Computed values

Formula & Space group & System & Method & Result \\
\hline
LaLuO$_{2}$ & R$\bar{3}$m & (10$\bar{1}$4) face & r2SCAN & ΔE$_{ads}$ of undissociated H$_{2}$ at the r²SCAN level -0.12 eV \\
Hg3ZnS4 & P-43m & (110) surface & band alignment in G0W0 (on r2SCAN's bands) & IP (G0W0) 6.61 eV; EA (G0W0) 5.68 eV \\
Y$_{2}$Bi$_{2}$As$_{2}$Se$_{3}$ & P$\bar{3}$m1 & (0001) face & r2SCAN+D4 & IP 6.25 eV \\
Ba3Mn2O8 & R-3m & (01-15) surface & r2SCAN+rVV10 & γ$_{surf}$ 0.77 J/m² \\
MgZn$_{2}$S$_{3}$ & Cmc2$_{1}$ & - & HSE06 & calculated bandgap 3.88 eV \\
P$_{2}$Te$_{2}$O$_{9}$ & Cc & - & r2SCAN+rVV10 & ρ$_{calc}$ 4.58 g/cm^3; energy relative to competing phases -24 meV per atom; cohesive energy per atom 4.69 eV/atom \\
TaIrSi & Pnma & (210) face & r2SCAN & γ$_{surf}$ 2.47 J/m² \\
Cu2TiS4 & Imma & (013) surface & r2SCAN & γ$_{surf}$ 0.43 J/m² \\